Relaxed structures from a DFT study of a Si dangling bond (backed by three Si) near the interface of HfO2 on Si(001)

They can include metastable forms and reference structures, such as a clean host or a free molecule. Learned potentials proposed many of the starting structures, and made any amorphous part.

A reaction's end (ClH4Hf39O90Si104, net moment 1 μB), relaxed in r2SCAN under constraints:
238
Lattice="10.8885 0 0 0 10.8885 0 -0.3885 -0.5417 31.6355" pbc="T T T"
O 1.321 9.319 0.155
O 1.199 4.123 0.262
Si 7.636 8.355 0.367
Si 0.162 10.459 0.405
Si 5.356 10.689 0.423
Si 2.414 3.047 0.523
Si 7.449 3.153 0.719
Si 5.83 4.947 0.718
Si 10.878 5.163 0.652
Si 2.391 8.192 0.673
Si 1.248 1.286 1.668
Si 9.326 9.445 1.681
Si 6.544 1.308 1.828
Si 9.31 3.991 1.911
Si 3.98 4.071 1.917
Si 6.703 6.766 1.885
Si 3.93 9.468 1.866
Si 1.152 6.716 1.964
Si 8.017 -0.053 3.096
Si 10.733 2.568 3.131
Si 2.557 -0.017 3.164
Si 5.286 8.091 3.214
Si 10.631 8.119 3.187
Si 5.224 2.623 3.27
Si 2.595 5.407 3.262
Si 8.058 5.437 3.28
Si 9.364 1.264 4.525
Si 1.198 3.977 4.515
Si 1.162 9.487 4.505
Si 6.672 9.479 4.512
Si 3.884 1.278 4.614
Si 6.636 4.027 4.559
Si 3.922 6.766 4.61
Si 9.391 6.766 4.639
Si 5.298 -0.083 5.904
Si 10.706 -0.076 5.91
Si 8.014 2.649 5.888
Si 2.532 2.655 5.937
Si 5.278 5.376 5.938
Si 10.765 5.358 5.91
Si 2.524 8.128 5.901
Si 7.994 8.129 5.928
Si 9.379 4.009 7.249
Si 1.172 1.289 7.274
Si 6.652 1.288 7.269
Si 3.91 4.012 7.296
Si 1.212 6.728 7.286
Si 6.643 6.754 7.274
Si 3.917 9.456 7.254
Si 9.361 9.46 7.299
Si 2.559 -0.071 8.6
Si 5.285 2.641 8.637
Si 10.721 2.659 8.631
Si 8.024 5.384 8.594
Si 5.26 8.091 8.625
Si 10.721 8.079 8.64
Si 7.998 -0.07 8.656
Si 2.563 5.375 8.668
Si 3.898 1.272 9.983
Si 9.372 1.306 9.993
Si 1.191 3.998 10.019
Si 6.668 4.037 9.951
Si 3.94 6.73 10.018
Si 9.365 6.709 10.003
Si 1.223 9.447 9.964
Si 6.607 9.447 9.998
Si -0.125 -0.067 11.302
Si 8.023 2.704 11.32
Si 5.308 5.343 11.347
Si 7.952 8.043 11.327
Si 2.573 8.104 11.348
Si 5.238 -0.079 11.363
Si 2.556 2.619 11.366
Si 10.739 5.37 11.387
Si 6.591 1.386 12.61
Si 9.346 9.456 12.556
Si 1.213 1.244 12.75
Si 3.961 3.959 12.696
Si 1.262 6.727 12.717
Si 9.377 4.008 12.763
Si 6.628 6.68 12.763
Si 3.895 9.436 12.772
Si 7.993 0.001 13.782
Si 10.7 8.12 13.916
Si -0.12 2.628 14.102
Si 5.289 2.642 14.117
Si 2.669 5.362 14.052
Si 5.247 8.038 14.11
Si 2.562 -0.08 14.178
Si 7.981 5.316 14.152
Si 6.7 9.556 15.14
Si 9.257 1.258 15.281
Si 9.428 6.74 15.326
Si 1.362 3.943 15.415
Si 1.121 9.388 15.411
Si 3.989 1.253 15.559
Si 6.619 3.972 15.588
Si 4 6.63 15.595
Si 1.917 7.38 16.234
Si 0.291 5.699 16.445
Si 8.14 8.323 16.424
Si 10.345 10.566 16.568
Si 5.59 -0.041 16.74
Si 7.719 2.256 16.752
Si 2.95 2.921 16.875
Si 5.194 5.155 17.1
O 9.202 9.449 17.209
O 6.676 1.08 17.317
O 7.019 7.614 17.322
O 4.058 3.988 17.558
H 8.425 2.811 17.937
O 10.602 0.407 18.027
O 5.045 9.888 17.974
O 0.025 5.381 18.117
O 2.339 2.351 18.277
O 5.755 5.735 18.529
H 0.533 6.203 18.494
Cl 1.366 7.709 18.739
Hf 6.007 8.009 19.007
Hf 9.223 10.265 19.324
O 7.716 9.012 19.408
Hf 0.989 1.445 19.463
O 4.01 7.945 19.601
O 1.717 10.419 19.607
Hf 3.714 10.042 19.72
O 10.522 2.868 19.759
O 8.59 6.16 19.807
O 8.077 0.933 19.905
O 4.334 1.116 19.923
Hf 10.057 4.847 20.035
O 5.974 3.06 20.057
Hf 3.927 3.222 20.202
O 10.076 8.815 20.394
O 2.464 4.615 20.477
Hf 6.812 4.994 20.456
O 6.532 7.146 20.735
O 5.509 9.811 20.661
O 10.484 0.424 20.791
Hf 6.236 0.96 20.793
O 8.498 3.818 20.751
O 4.797 5.114 21.044
O 2.077 2.04 21.067
Hf 3.317 6.683 21.118
Hf 8.355 7.912 21.206
Hf 9.207 2.012 21.423
O 0.326 5.334 21.54
Hf 0.875 9.64 21.506
O 1.53 7.713 21.692
O 2.989 10.097 21.661
O 7.643 9.922 21.905
O 7.311 1.972 22.219
O 4.029 2.943 22.236
Hf 1.67 3.867 22.293
O 4.435 7.698 22.324
O 9.126 6.408 22.419
O 6.878 4.993 22.509
O -0.219 2.878 22.555
O 5.232 0.54 22.671
Hf 3.188 0.914 22.759
Hf 5.681 9.167 22.772
O 3.023 5.496 22.932
O 10.208 8.805 22.937
Hf 0.15 6.829 23.03
O 1.105 -0.157 23.245
Hf 4.992 4.593 23.224
O 7.399 8.007 23.264
O 9.25 0.81 23.399
O 2.045 2.327 23.693
Hf 8.619 9.809 23.746
Hf 7.825 6.052 24.033
Hf 0.219 1.544 24.1
Hf 6.754 1.538 24.124
O 0.854 5.097 24.069
O 5.928 3.288 24.413
O 1.63 7.782 24.393
O 6.664 10.402 24.442
O 3.295 -0.188 24.521
O 5.722 6.038 24.53
O 4.949 8.638 24.767
O 9.922 6.699 24.858
Hf 2.609 6.047 24.966
O 3.649 4.299 25.095
O 8.54 4.458 25.228
Hf 1.655 9.623 25.297
O 5.135 1.374 25.636
O 0.259 2.915 25.556
O 8.844 9.659 25.735
O 0.706 0.445 25.796
O 7.988 1.558 25.775
Hf 10.514 4.854 25.785
O 7.646 7.086 25.856
Hf 4.772 10.315 25.922
Hf 5.669 7.302 26.111
Hf 4.388 3.053 26.402
O 3.662 6.873 26.507
O 1.409 5.71 26.567
Hf 9.399 7.813 26.594
O 0.334 8.761 26.748
O 3.043 9.526 26.807
Hf 7.807 3.323 26.872
O 5.952 4.228 26.904
O 6.221 9.233 27.067
Hf 8.007 -0.1 27.339
O 2.514 2.732 27.345
Hf 0.483 1.866 27.373
O 9.783 3.423 27.372
O 9.89 6.034 27.529
O 9.817 0.54 27.883
O 4.492 0.344 27.967
O 7.096 1.731 28.04
Hf 2.353 6.71 28.145
O 6.12 6.763 28.117
O 8.89 8.938 28.238
O 1.435 0.258 28.557
O 3.688 5.316 28.686
Hf -0.07 9.759 28.7
O 4.739 2.981 28.763
O 7.832 4.354 28.76
Hf 3.12 9.965 28.843
Hf 5.866 4.921 28.892
Hf 10.107 4.663 29.035
O 1.634 8.5 29.016
O 0.542 3.01 29.101
O 6.926 -0.417 29.211
Hf 2.521 3.647 29.161
O 1.213 5.402 29.197
O 4.356 8.441 29.231
Hf 6.348 8.503 29.192
Hf 5.634 1.198 29.297
O 7.478 7.341 30.472
O 10.213 10.254 30.531
O 4.413 -0.045 30.65
O 2.792 2.42 30.724
O 5.352 4.859 30.803
H 7.266 2.278 30.872
O 9.777 5.123 30.931
H 2.652 6.978 31.148
O 6.081 8.997 31.561

A reaction's end (ClH4Hf39O90Si104, net moment 1 μB), relaxed in r2SCAN:
238
Lattice="10.8885 0 0 0 10.8885 0 -0.3885 -0.5417 31.6355" pbc="T T T"
O 1.336 9.309 0.152
O 1.214 4.117 0.267
Si 7.652 8.345 0.363
Si 0.173 10.443 0.404
Si 5.375 10.684 0.42
Si 2.42 3.031 0.53
Si 7.465 3.141 0.717
Si 5.844 4.934 0.717
Si -0.002 5.151 0.652
Si 2.407 8.181 0.665
Si 1.256 1.27 1.669
Si 9.342 9.429 1.681
Si 6.562 1.297 1.829
Si 9.324 3.976 1.912
Si 3.995 4.055 1.915
Si 6.72 6.753 1.88
Si 3.947 9.457 1.857
Si 1.166 6.705 1.956
Si 10.746 2.553 3.13
Si 8.034 10.822 3.093
Si 2.574 -0.032 3.159
Si 5.302 8.078 3.205
Si 10.649 8.105 3.185
Si 5.241 2.61 3.268
Si 2.609 5.394 3.254
Si 8.074 5.425 3.277
Si 9.379 1.249 4.522
Si 1.214 3.963 4.507
Si 1.181 9.472 4.501
Si 6.688 9.465 4.504
Si 3.9 1.263 4.608
Si 6.653 4.014 4.554
Si 3.939 6.753 4.599
Si 9.409 6.752 4.635
Si 5.316 -0.097 5.896
Si 10.723 -0.09 5.903
Si 2.548 2.641 5.928
Si 8.03 2.635 5.882
Si 10.783 5.342 5.903
Si 5.293 5.364 5.929
Si 2.546 8.112 5.893
Si 8.01 8.116 5.92
Si 9.396 3.993 7.241
Si 3.937 9.441 7.246
Si 1.189 1.276 7.265
Si 6.669 1.272 7.26
Si 3.926 3.997 7.285
Si 1.235 6.71 7.274
Si 6.659 6.74 7.264
Si 9.377 9.447 7.289
Si 2.576 -0.085 8.587
Si 8.016 -0.083 8.649
Si 5.301 2.626 8.623
Si 10.736 2.642 8.623
Si 8.04 5.369 8.58
Si 5.282 8.078 8.618
Si 10.743 8.065 8.619
Si 2.582 5.356 8.66
Si 6.687 4.017 9.936
Si 1.238 9.433 9.947
Si 3.919 1.254 9.969
Si 9.39 1.29 9.99
Si 1.208 3.976 10.011
Si 3.96 6.715 10.005
Si 9.392 6.694 9.977
Si 6.632 9.432 9.994
Si -0.105 -0.086 11.3
Si 8.038 2.689 11.316
Si 5.333 5.33 11.334
Si 7.997 8.031 11.314
Si 2.586 8.09 11.329
Si 5.255 -0.094 11.351
Si 2.571 2.591 11.36
Si 10.744 5.349 11.368
Si 6.607 1.367 12.604
Si 9.383 9.436 12.571
Si 3.969 3.955 12.671
Si 1.253 6.72 12.684
Si 6.68 6.659 12.733
Si 3.907 9.422 12.749
Si 1.229 1.216 12.756
Si 9.389 3.998 12.756
Si 8.012 -0.016 13.795
Si -0.169 8.092 13.95
Si 2.652 5.339 14.018
Si 5.283 8.023 14.05
Si -0.104 2.625 14.091
Si 5.291 2.634 14.109
Si 2.574 -0.127 14.194
Si 8.019 5.314 14.169
Si 6.702 9.522 15.126
Si 9.277 1.264 15.278
Si 1.361 3.952 15.402
Si 4.045 6.584 15.448
Si 9.482 6.712 15.382
Si 3.995 1.231 15.545
Si 1.142 9.333 15.465
Si 6.623 3.963 15.574
Si 8.137 8.303 16.43
Si 0.281 5.601 16.608
Si 10.335 10.56 16.584
Si 5.581 -0.074 16.733
Si 7.717 2.238 16.764
Si 2.929 2.89 16.849
Si 1.734 7.498 16.84
Si 5.152 5.151 17.061
O 9.123 9.506 17.186
O 6.672 1.049 17.291
O 7.002 7.617 17.33
O 4.021 3.985 17.496
H 2.989 7.59 17.615
O 10.591 0.392 18.045
H 8.404 2.78 17.959
O -0.208 5.015 18.028
O 5.019 9.865 17.967
O 2.321 2.293 18.237
O 5.688 5.746 18.487
Cl 0.478 7.889 18.55
Hf 5.944 8.009 18.99
O 7.689 8.988 19.414
Hf 9.222 10.221 19.352
Hf 0.993 1.421 19.473
O 3.878 7.924 19.587
O 1.687 10.359 19.626
Hf 3.683 10.034 19.749
O 8.088 0.89 19.889
O 4.348 1.087 19.929
O 10.583 2.853 19.86
Hf 10.091 4.88 19.925
O 8.569 6.183 19.87
O 5.973 3.039 20.024
Hf 3.942 3.192 20.253
Hf 6.806 4.961 20.43
O 2.469 4.593 20.479
O 8.5 3.801 20.625
O 9.975 8.841 20.588
O 6.44 7.109 20.686
O 5.484 9.748 20.65
O 10.49 0.42 20.808
Hf 6.254 0.898 20.798
O 2.103 2.02 21.073
O 4.8 5.072 21.065
Hf 3.328 6.659 21.159
Hf 8.256 7.854 21.2
Hf 9.217 2.042 21.39
O 0.31 5.344 21.522
O 1.522 7.71 21.639
Hf 0.865 9.651 21.56
O 2.992 10.102 21.687
O 7.566 9.965 21.947
O 7.314 1.977 22.182
O 4.083 2.896 22.263
Hf 1.614 3.875 22.27
O 4.427 7.691 22.345
O 6.909 5.007 22.48
O 9.133 6.462 22.46
O -0.262 2.889 22.593
O 5.242 0.516 22.675
Hf 3.185 0.929 22.784
Hf 5.648 9.186 22.809
O 3.026 5.453 22.942
Hf 0.157 6.833 23.03
O 10.301 8.85 23.101
Hf 5.028 4.561 23.233
O 7.368 8.005 23.247
O 1.135 -0.113 23.254
O 9.222 0.803 23.427
O 2.025 2.352 23.683
Hf 8.619 9.794 23.75
Hf 7.83 6.046 24.04
Hf 0.206 1.548 24.111
Hf 6.788 1.527 24.095
O 0.848 5.095 24.064
O 6.056 3.305 24.385
O 1.679 7.759 24.388
O 3.298 -0.191 24.534
O 5.722 6.032 24.525
O 6.635 10.398 24.498
O 4.929 8.629 24.782
O 9.932 6.688 24.874
Hf 2.619 6.007 24.965
O 3.687 4.26 25.107
O 8.544 4.458 25.228
Hf 1.653 9.608 25.292
O 5.118 1.409 25.602
O 0.267 2.91 25.573
O 8.829 9.652 25.742
O 0.702 0.434 25.803
O 7.994 1.545 25.781
Hf 10.511 4.846 25.789
O 7.639 7.088 25.85
Hf 4.793 10.332 25.914
Hf 5.657 7.294 26.113
Hf 4.356 3.024 26.46
O 3.661 6.841 26.514
O 1.411 5.68 26.565
Hf 9.396 7.806 26.589
O 0.335 8.749 26.745
Hf 7.785 3.314 26.845
O 3.049 9.512 26.8
O 5.93 4.214 26.911
O 6.214 9.224 27.077
Hf 8.001 -0.104 27.334
Hf 0.464 1.852 27.383
O 2.488 2.724 27.377
O 9.76 3.406 27.37
O 9.885 6.025 27.53
O 4.486 0.358 27.95
O 9.81 0.524 27.894
O 7.083 1.729 28.033
Hf 2.332 6.686 28.139
O 6.11 6.755 28.119
O 8.888 8.924 28.241
O 1.429 0.243 28.562
O 3.666 5.304 28.707
Hf -0.074 9.743 28.7
O 4.726 2.976 28.779
O 7.822 4.351 28.755
Hf 3.119 9.949 28.814
Hf 5.857 4.914 28.89
Hf 10.068 4.647 29.032
O 1.638 8.484 29.009
O 0.511 2.998 29.116
O 6.927 -0.418 29.211
Hf 2.486 3.643 29.187
O 1.187 5.39 29.2
Hf 6.361 8.499 29.188
Hf 5.629 1.192 29.297
O 4.375 8.46 29.254
O 7.493 7.332 30.47
O 10.214 10.237 30.535
O 4.436 -0.034 30.66
O 2.785 2.397 30.729
O 5.36 4.853 30.808
H 7.285 2.265 30.872
O 9.77 5.104 30.938
H 2.665 6.965 31.141
O 6.103 8.992 31.567

A reaction's end (ClH4Hf39O90Si104, net moment 1 μB), relaxed in r2SCAN:
238
Lattice="10.8885 0 0 0 10.8885 0 -0.3885 -0.5417 31.6355" pbc="T T T"
O 1.324 9.328 0.148
O 1.202 4.136 0.263
Si 7.642 8.364 0.365
Si 0.162 10.464 0.4
Si 5.365 10.697 0.414
Si 2.413 3.057 0.528
Si 7.45 3.163 0.714
Si 5.832 4.958 0.71
Si 10.879 5.174 0.653
Si 2.394 8.202 0.669
Si 1.244 1.295 1.664
Si 9.329 9.455 1.68
Si 6.545 1.32 1.823
Si 9.31 4.002 1.909
Si 3.982 4.085 1.913
Si 6.703 6.776 1.879
Si 3.934 9.481 1.858
Si 1.153 6.73 1.96
Si 8.018 -0.041 3.092
Si 10.732 2.579 3.128
Si 2.559 -0.006 3.158
Si 5.287 8.103 3.208
Si 10.633 8.131 3.185
Si 5.226 2.636 3.265
Si 2.596 5.42 3.258
Si 8.057 5.449 3.276
Si 9.362 1.277 4.522
Si 1.198 3.99 4.509
Si 1.163 9.501 4.501
Si 6.671 9.493 4.506
Si 3.883 1.292 4.607
Si 6.636 4.04 4.555
Si 3.921 6.781 4.605
Si 9.389 6.78 4.634
Si 5.297 -0.068 5.897
Si 10.706 -0.062 5.906
Si 2.532 2.669 5.931
Si 8.012 2.663 5.884
Si 5.277 5.391 5.934
Si 10.764 5.372 5.902
Si 2.523 8.142 5.897
Si 7.993 8.144 5.923
Si 9.377 4.026 7.242
Si 3.916 9.473 7.247
Si 1.171 1.305 7.269
Si 6.648 1.303 7.263
Si 3.907 4.028 7.291
Si 1.207 6.743 7.28
Si 6.641 6.771 7.269
Si 9.358 9.477 7.294
Si 2.558 -0.054 8.593
Si 5.283 2.657 8.632
Si 10.719 2.678 8.623
Si 8.023 5.401 8.587
Si 5.259 8.11 8.618
Si 10.716 8.096 8.635
Si 7.995 -0.053 8.651
Si 2.558 5.391 8.661
Si 6.667 4.054 9.944
Si 3.896 1.287 9.979
Si 9.369 1.327 9.984
Si 1.186 4.015 10.016
Si 3.934 6.75 10.006
Si 9.36 6.726 9.999
Si 1.22 9.466 9.956
Si 6.604 9.464 9.995
Si -0.126 -0.043 11.294
Si 8.024 2.724 11.317
Si 5.301 5.363 11.333
Si 2.571 8.124 11.342
Si 7.944 8.059 11.331
Si 5.233 -0.064 11.362
Si 2.551 2.632 11.364
Si 10.732 5.388 11.384
Si 9.353 9.476 12.546
Si 6.591 1.403 12.606
Si 3.951 3.987 12.684
Si 1.256 6.747 12.707
Si 1.205 1.264 12.755
Si 9.372 4.032 12.764
Si 6.604 6.698 12.761
Si 3.888 9.455 12.774
Si 7.997 0.017 13.784
Si 10.709 8.152 13.917
Si -0.11 2.668 14.108
Si 5.282 2.67 14.112
Si 7.968 5.346 14.145
Si 2.673 5.38 14.05
Si 5.216 8.047 14.125
Si 2.55 -0.071 14.19
Si 6.685 9.568 15.127
Si 9.265 1.29 15.272
Si 9.43 6.771 15.296
Si 1.352 4.01 15.422
Si 1.144 9.363 15.444
Si 3.978 1.28 15.553
Si 6.605 4.003 15.587
Si 3.918 6.676 15.621
Si 8.135 8.342 16.409
Si 0.18 5.677 16.533
Si 1.881 7.424 16.51
Si 10.358 10.586 16.544
Si 5.581 -0.025 16.727
Si 7.718 2.283 16.752
Si 2.931 2.941 16.88
Si 5.161 5.185 17.101
O 9.191 9.488 17.197
O 6.679 1.086 17.292
O 7.027 7.662 17.346
O 4.043 3.999 17.582
O 10.405 4.991 17.846
H 8.407 2.815 17.947
O 10.6 0.429 18.016
O 5.052 9.901 17.97
O 2.349 2.308 18.277
O 5.771 5.754 18.52
Hf 6.005 8.024 19.023
Cl 1.284 6.766 19.171
Hf 9.189 10.337 19.28
O 7.776 8.995 19.439
Hf 1.024 1.392 19.47
O 3.961 7.934 19.548
H -0.196 8.053 19.626
O 1.697 10.292 19.585
Hf 3.713 10.01 19.701
O 8.072 0.967 19.838
O 10.637 2.844 19.846
Hf 10.19 4.904 19.835
O 4.361 1.085 19.92
O 8.696 6.243 19.886
O 5.999 3.047 20.054
Hf 3.96 3.174 20.207
O 10.239 8.714 20.203
Hf 6.85 4.981 20.429
O 2.462 4.489 20.518
O 8.563 3.843 20.588
O 5.516 9.756 20.623
O 6.547 7.13 20.733
O 10.437 0.345 20.773
Hf 6.258 0.924 20.791
O 4.796 5.09 21.013
O 2.086 1.922 21.103
Hf 3.273 6.617 21.08
Hf 8.36 7.861 21.227
Hf 9.236 2.078 21.367
Hf 0.94 9.637 21.545
O 0.318 5.296 21.574
O 3.003 10.111 21.666
O 1.541 7.739 21.772
O 7.635 9.943 21.877
O 7.347 1.987 22.174
O 4.072 2.892 22.242
Hf 1.627 3.836 22.295
O 4.405 7.687 22.258
O 6.891 4.975 22.47
O 9.11 6.376 22.47
O -0.242 2.842 22.595
O 5.269 0.513 22.653
Hf 5.658 9.126 22.749
Hf 3.227 0.924 22.77
O 10.119 8.762 22.757
O 3.025 5.465 22.918
Hf 0.141 6.784 23.026
Hf 5.009 4.564 23.201
O 7.374 7.991 23.233
O 1.064 -0.236 23.31
O 9.218 0.796 23.434
O 2.032 2.288 23.698
Hf 8.605 9.793 23.721
Hf 7.819 6.02 24.037
Hf 0.205 1.502 24.126
Hf 6.814 1.533 24.093
O 0.865 5.065 24.083
O 6.013 3.29 24.363
O 1.617 7.756 24.419
O 6.676 10.394 24.444
O 3.304 -0.202 24.515
O 5.713 6.028 24.507
O 4.947 8.629 24.741
O 9.938 6.69 24.866
Hf 2.618 6.016 24.953
O 3.673 4.262 25.086
O 8.55 4.448 25.229
Hf 1.673 9.601 25.313
O 5.145 1.389 25.594
O 0.251 2.888 25.565
O 8.877 9.644 25.709
O 0.734 0.429 25.827
O 8.004 1.548 25.781
Hf 10.523 4.836 25.791
O 7.645 7.082 25.838
Hf 4.801 10.323 25.895
Hf 5.666 7.297 26.094
Hf 4.377 3.027 26.423
O 3.666 6.854 26.493
O 1.423 5.677 26.565
Hf 9.406 7.802 26.586
O 0.347 8.739 26.764
O 3.078 9.511 26.803
Hf 7.806 3.316 26.868
O 5.946 4.21 26.895
O 6.231 9.228 27.043
Hf 8.018 -0.106 27.321
Hf 0.485 1.855 27.387
O 2.51 2.725 27.359
O 9.783 3.414 27.378
O 9.896 6.025 27.527
O 4.502 0.36 27.941
O 9.825 0.524 27.884
O 7.107 1.726 28.035
Hf 2.348 6.699 28.131
O 6.125 6.758 28.099
O 8.889 8.928 28.227
O 1.444 0.245 28.568
O 3.685 5.315 28.683
Hf -0.059 9.746 28.702
O 4.742 2.98 28.767
O 7.829 4.354 28.753
Hf 3.141 9.958 28.828
Hf 5.864 4.92 28.882
Hf 10.102 4.658 29.037
O 1.658 8.493 29.014
O 0.54 3.006 29.112
O 6.934 -0.421 29.192
Hf 2.515 3.65 29.172
O 1.21 5.401 29.198
O 4.39 8.454 29.234
Hf 6.376 8.497 29.176
Hf 5.642 1.194 29.288
O 7.49 7.343 30.471
O 10.207 10.248 30.526
O 4.427 -0.035 30.639
O 2.793 2.425 30.731
O 5.357 4.87 30.795
H 7.27 2.284 30.868
O 9.775 5.129 30.931
H 2.656 6.983 31.147
O 6.096 9.009 31.557

A reaction's end (ClH4Hf39O90Si104, net moment 1 μB), relaxed in r2SCAN:
238
Lattice="10.8885 0 0 0 10.8885 0 -0.3885 -0.5417 31.6355" pbc="T T T"
O 1.327 9.328 0.155
O 1.197 4.133 0.273
Si 7.642 8.373 0.373
Si 0.168 10.468 0.397
Si 5.367 10.707 0.421
Si 2.416 3.063 0.529
Si 10.877 5.178 0.648
Si 7.45 3.169 0.726
Si 5.833 4.965 0.713
Si 2.397 8.204 0.678
Si 1.247 1.299 1.668
Si 9.331 9.463 1.685
Si 6.544 1.326 1.837
Si 9.309 4.011 1.916
Si 3.983 4.091 1.92
Si 6.701 6.782 1.887
Si 3.934 9.488 1.867
Si 1.149 6.731 1.966
Si 8.018 -0.036 3.103
Si 10.732 2.584 3.133
Si 2.556 -0.002 3.168
Si 5.284 8.108 3.218
Si 10.631 8.135 3.194
Si 5.223 2.643 3.277
Si 2.593 5.423 3.267
Si 8.054 5.454 3.287
Si 9.361 1.284 4.533
Si 1.196 3.993 4.52
Si 1.161 9.504 4.514
Si 6.669 9.497 4.518
Si 3.88 1.296 4.62
Si 6.633 4.045 4.569
Si 3.917 6.786 4.618
Si 9.386 6.785 4.647
Si 5.293 -0.064 5.911
Si 10.702 -0.059 5.919
Si 2.527 2.671 5.947
Si 8.009 2.666 5.899
Si 5.272 5.395 5.949
Si 10.76 5.373 5.915
Si 2.519 8.145 5.915
Si 7.987 8.148 5.937
Si 1.166 1.307 7.286
Si 6.644 1.306 7.281
Si 3.902 4.03 7.308
Si 9.373 4.028 7.26
Si 1.202 6.742 7.297
Si 6.635 6.775 7.286
Si 3.912 9.478 7.267
Si 9.352 9.48 7.31
Si 2.551 -0.052 8.616
Si 10.712 2.677 8.644
Si 8.019 5.406 8.604
Si 5.25 8.11 8.641
Si 10.706 8.093 8.65
Si 7.988 -0.052 8.672
Si 5.278 2.66 8.65
Si 2.552 5.389 8.683
Si 3.889 1.294 10.002
Si 9.362 1.327 10.01
Si 1.177 4.015 10.04
Si 6.663 4.062 9.96
Si 9.351 6.729 10.026
Si 3.922 6.751 10.033
Si 1.21 9.459 9.971
Si 6.598 9.464 10.018
Si -0.136 -0.059 11.314
Si 8.016 2.733 11.338
Si 5.225 -0.064 11.379
Si 2.543 2.637 11.393
Si 5.302 5.37 11.358
Si 10.719 5.385 11.412
Si 2.548 8.119 11.371
Si 7.934 8.057 11.364
Si 6.58 1.41 12.615
Si 9.336 9.472 12.585
Si 3.949 4.002 12.708
Si 1.237 6.733 12.749
Si 1.2 1.244 12.765
Si 9.366 4.032 12.8
Si 6.595 6.704 12.803
Si 3.876 9.452 12.786
Si 7.986 0.038 13.796
Si 10.676 8.149 13.967
Si -0.12 2.639 14.111
Si 5.267 2.66 14.125
Si 2.668 5.377 14.08
Si 2.547 -0.083 14.205
Si 7.939 5.328 14.193
Si 5.193 8.056 14.153
Si 6.627 9.625 15.112
Si 9.255 1.285 15.298
Si 1.39 3.925 15.403
Si 9.442 6.705 15.352
Si 1.125 9.361 15.459
Si 3.979 1.262 15.565
Si 6.588 3.976 15.61
Si 3.922 6.674 15.674
Si 8.066 8.398 16.373
Si 0.274 5.574 16.514
Si 1.835 7.386 16.555
Si 10.333 10.568 16.563
Si 5.562 -0.019 16.748
Si 7.707 2.268 16.785
Si 2.947 2.914 16.87
H 9.246 6.986 16.894
Si 5.159 5.165 17.112
O 9.165 9.467 17.172
O 6.66 1.087 17.325
O 6.962 7.655 17.264
O 4.042 3.984 17.577
O 10.598 0.391 18.027
H 8.403 2.819 17.971
O -0.202 5.117 17.988
O 5.022 9.889 17.962
O 2.329 2.31 18.25
O 5.763 5.747 18.518
Cl 1.369 7.649 18.578
Hf 6.004 8.01 19.002
Hf 9.23 10.254 19.326
O 7.729 8.994 19.382
Hf 1.008 1.419 19.464
O 3.992 7.931 19.583
O 1.714 10.37 19.597
Hf 3.719 10.035 19.726
O 10.583 2.848 19.814
O 8.613 6.19 19.827
O 8.093 0.929 19.881
O 4.351 1.103 19.911
Hf 10.123 4.875 19.886
O 5.994 3.049 20.028
Hf 3.955 3.207 20.205
Hf 6.849 4.987 20.439
O 10.109 8.79 20.359
O 2.493 4.597 20.461
O 8.529 3.817 20.626
O 5.525 9.789 20.639
O 6.535 7.143 20.723
O 10.492 0.408 20.795
Hf 6.261 0.956 20.775
O 4.828 5.094 21.043
O 2.107 2.019 21.06
Hf 3.356 6.66 21.125
Hf 8.381 7.879 21.179
Hf 9.234 2.049 21.381
O 0.341 5.328 21.489
Hf 0.884 9.631 21.505
O 1.55 7.698 21.616
O 2.998 10.102 21.662
O 7.668 9.92 21.881
O 7.335 1.991 22.185
O 4.081 2.912 22.23
Hf 1.653 3.863 22.256
O 4.451 7.698 22.321
O 9.148 6.401 22.423
O 6.918 4.976 22.489
O -0.223 2.879 22.569
O 5.267 0.524 22.654
Hf 3.218 0.917 22.755
Hf 5.713 9.161 22.754
O 3.044 5.471 22.917
O 10.232 8.789 22.904
Hf 0.173 6.805 22.988
Hf 5.03 4.566 23.215
O 7.421 8 23.245
O 1.111 -0.179 23.259
O 9.244 0.81 23.408
O 2.052 2.323 23.667
Hf 8.646 9.796 23.721
O 0.871 5.085 24.041
Hf 7.85 6.045 24.019
Hf 0.231 1.532 24.091
Hf 6.808 1.529 24.095
O 5.997 3.284 24.399
O 1.66 7.771 24.355
O 6.693 10.394 24.427
O 3.317 -0.19 24.511
O 5.742 6.031 24.509
O 9.951 6.691 24.84
O 4.976 8.635 24.752
Hf 2.632 6.03 24.939
O 3.682 4.279 25.081
O 8.561 4.452 25.216
Hf 1.677 9.615 25.273
O 0.281 2.905 25.548
O 5.162 1.375 25.609
O 8.874 9.65 25.715
O 0.735 0.438 25.794
O 8.015 1.547 25.773
Hf 10.533 4.843 25.765
O 7.667 7.079 25.842
Hf 4.802 10.315 25.901
Hf 5.689 7.295 26.091
Hf 4.402 3.036 26.4
O 1.43 5.694 26.54
O 3.679 6.863 26.483
Hf 9.426 7.805 26.57
O 0.365 8.747 26.733
O 3.072 9.518 26.789
Hf 7.819 3.318 26.853
O 5.961 4.219 26.898
O 6.246 9.23 27.051
Hf 8.03 -0.105 27.319
O 2.531 2.724 27.342
Hf 0.5 1.858 27.364
O 9.795 3.413 27.36
O 9.913 6.024 27.511
O 4.514 0.349 27.946
O 9.84 0.528 27.873
O 7.118 1.729 28.029
Hf 2.359 6.699 28.115
O 6.135 6.76 28.104
O 8.915 8.926 28.221
O 1.454 0.249 28.553
O 7.847 4.355 28.746
O 3.699 5.316 28.672
Hf -0.05 9.749 28.689
O 4.754 2.979 28.767
Hf 3.142 9.958 28.813
Hf 5.879 4.919 28.881
Hf 10.115 4.656 29.019
O 1.66 8.49 29.001
O 0.555 3.006 29.094
O 6.951 -0.42 29.197
Hf 2.533 3.647 29.154
O 1.224 5.397 29.18
O 4.394 8.459 29.236
Hf 6.378 8.502 29.174
Hf 5.655 1.193 29.282
O 7.491 7.354 30.48
O 10.224 10.251 30.52
O 4.438 -0.024 30.648
O 2.795 2.437 30.733
O 5.365 4.87 30.797
H 7.275 2.287 30.883
O 9.787 5.126 30.918
H 2.66 6.983 31.159
O 6.096 9.017 31.574
